Simulation summary

r²SCAN+rVV10 gives the reaction Cl* + Hf(MeCp)2Me(OMe) → OMe* + Hf(MeCp)2MeCl (Hf(MeCp)2Me(OMe) = methoxo(methyl)bis(methylcyclopentadienyl)hafnium) on (-111) facet of monoclinic HfO2 bearing 2.3 terminal and 6.9 bridging chlorine atoms per square nanometer (in-plane cell area 1.31 nm²) (remark: includes the strain of a crowded layer) a length of the new O-Hf bond in the product of 1.92 Å. optB88-vdW//r²SCAN+rVV10 predicts that the reaction MoOCl4 → MoOCl3* + Cl* on W(110) + (2×1)-O(3-fold hollow) at θ = 1/2 (in-plane cell area 1.13 nm²) (remark: r2SCAN+rVV10 missed its lab check on barriers; a structure isn't fully relaxed) has a transition-state energy (relative to the separated reactants) of -2.36 eV. RPBE//r²SCAN+rVV10 predicts that the reaction C4H9S* + H2O → BuSH + OH* at a full inhibitor layer of butanethiol (bound by BuSH → C4H9S* + H*; 5.1 per nm²) on bare C54-TiSi2(001) slab (in-plane cell area 1.57 nm²) (remark: r2SCAN+rVV10 missed its lab check on layers' densities and losses; the slab has a lower form) has a reaction energy (from the separated reactants to the adsorbed products) of 0.48 eV, a reaction energy (from the separated reactants to the separated products) of -0.56 eV, a reaction energy (from the separated reactants to the separated products, with the surface annealed) of -0.50 eV and a desorption energy of the gaseous product of -1.04 eV. transition-state theory on r²SCAN+rVV10 predicts that the reaction Mo(cht)(CO)3 → Mo(cht)(CO)2* + CO* (and then CO leaves to the gas; Mo(cht)(CO)3 = tricarbonyl(cycloheptatriene)molybdenum) at a full inhibitor layer of ethanol (bound by EtOH → C2H5O* + ½ H2; 6.7 per nm²) on bare TiN(100) (1.78 nm² cell, gas at 10 Pa) (remark: not checked against measurements; a higher saddle may lie on the way; from a constrained structure, not a true saddle; its electronic state is in doubt; with estimated vibrations) has a Arrhenius activation energy of the reaction from the adsorbed state (250 °C) of 2.22 eV, a log10 of the prefactor of the reaction from the adsorbed state in s⁻¹ (250 °C) of 10.8 and a log10 of the rate constant of the reaction from the adsorbed state in s⁻¹ (250 °C) of -10.5. optB88-vdW//r²SCAN+rVV10 predicts that the reaction Ru(tmm)(CO)3 → Ru(tmm)(CO)2* + CO* (Ru(tmm)(CO)3 = tricarbonyl(trimethylenemethane)ruthenium) at a full inhibitor layer of butyltrihydroxysilane (bound by Si(nBu)(OH)3 → SiC4H11O3* + ½ H2; 5.1 per nm²) on bare Ru(0001) surface (in-plane cell area 1.57 nm²) (remark: not checked against measurements; a structure isn't fully relaxed; from a constrained structure, not a true saddle; the inhibitors move aside, over an unknown barrier) has a transition-state energy (relative to the separated reactants) of 5.37 eV, an activation barrier (from the adsorbed state) of 5.91 eV and a shift of the transition-state energy by the inhibitor (inhibited less uninhibited surface, each at its best site) of 8.52 eV. transition-state theory on rev-vdW-DF2//r²SCAN+rVV10 predicts that the reaction Si2H6 → SiH2(SiH3)* + H* (with one of the surface's OH pulled off it and onto the Si, so that the unit has no bond to the surface) on amorphous Al2O3 with 7.2 OH per nm² (1.11 nm² cell, gas at 10 Pa) (remark: this method missed its lab check on sticking probabilities; a lower path may exist; a product has no bond to the surface, and might desorb; includes a surface proton's move; one patch of a glass that a learned potential made; the product can fall back, so it assumes a further step that takes 1 s; the saddle may be that of another motion; the slab has a lower form; with estimated vibrations) has a log10 of the net rate per site in s⁻¹, ignoring competing reactions (150 °C) of -10.8, a log10 of the net rate per site in s⁻¹, ignoring competing reactions (250 °C) of -11.2, a log10 of the net rate per site in s⁻¹, ignoring competing reactions (350 °C) of -11.5 and a log10 of the net rate per site in s⁻¹, ignoring competing reactions (450 °C) of -11.8. r²SCAN+rVV10 predicts that the reaction Ru(EtCp)2 → C14H17Ru* + H* (by C-H scission; Ru(EtCp)2 = bis(ethylcyclopentadienyl)ruthenium) on bare Rh(111) surface (in-plane cell area 0.99 nm²) (remark: crowded by its periodic images; r2SCAN+rVV10's magnetism here may be an artefact) has a Bader charge of the reacting C atom at the transition state of -0.18 e and a Bader charge of the reacting H atom at the transition state of 0.01 e. transition-state theory on rev-vdW-DF2//r²SCAN+rVV10 predicts that tricarbonyl(trimethylenemethane)ruthenium adsorbed on a full inhibitor layer of butanethiol (bound by BuSH + OH* → C4H9S* + H2O; 5.8 per nm²), less one molecule per cell, on hexagonal La2O3(0001) surface with a hydroxyl density of 10.0 OH/nm² (A = 1.20 nm², P = 10 Pa) (remark: not checked against measurements; the slab has a lower form; the surface has many forms, and lower ones may exist; with estimated vibrations) has a log10 of the equilibrium fractional coverage by the intact molecule, ignoring reactions (250 °C) of -8.9. optB88-vdW//r²SCAN+rVV10 gives bis(ethylcyclopentadienyl)ruthenium adsorbed on a full inhibitor layer of butanethiol (bound by BuSH → C4H9S* + ½ H2; 5.0 per nm²) on Mo(110) + (2×1)-O(3-fold hollow) at θ = 1/2 (in-plane cell area 1.82 nm²) (remark: not checked against measurements) a molecular adsorption energy (negative if bound) of -1.03 eV. transition-state theory on HSE06-D3(BJ)//r²SCAN+rVV10 gives SiCl4 adsorbed on Ge(100)-(2×1), with one H on each dimer atom (1.28 nm² cell, gas at 10 Pa) (remark: not checked against measurements) a log10 of the equilibrium fractional coverage by the intact molecule, ignoring reactions (250 °C) of -7.6. transition-state theory on r²SCAN+rVV10 predicts that the reaction Mo(CO)6 → Mo(CO)5* + CO on NH2-terminated α-cristobalite SiO2(101) (4.9 NH2/nm²) (A = 1.63 nm², P = 10 Pa) (remark: this method missed its lab check on sticking probabilities; the slab has a lower form; the surface is metastable, as it has a lower form) has a log10 of the net rate per site in s⁻¹, ignoring competing reactions (150 °C) of -7.9, a log10 of the net rate per site in s⁻¹, ignoring competing reactions (250 °C) of -6.4, a log10 of the net rate per site in s⁻¹, ignoring competing reactions (350 °C) of -5.4 and a log10 of the net rate per site in s⁻¹, ignoring competing reactions (450 °C) of -4.6. rev-vdW-DF2//r²SCAN+rVV10 predicts that the reaction Ru(PhEt)(Et-chd) → C16H21Ru* + H* (by C-H scission, and then H2O leaves to the gas, taking the surface's OH with it; Ru(PhEt)(Et-chd) = (1-ethyl-1,4-cyclohexadiene)(ethylbenzene)ruthenium) on wurtzite CoO(0001) with 5.7 bridging OH per nm² (a model of cobalt's native oxide) (1.40 nm² cell) (remark: r2SCAN+rVV10 missed its lab check on barriers; a lower path may exist; this method nearly closes the oxide's gap) has a transition-state energy (relative to the separated reactants) of 0.42 eV.